Ca2SeSO6 [Pmn21], +2.4% biaxial strain in the (001) plane
functional: GGA-PBE
calculated minimum direct band gap: 4.308 eV

HfZrSiGeO8 [Cm]
functional: vdW-DF
calculated minimum direct band gap: 3.743 eV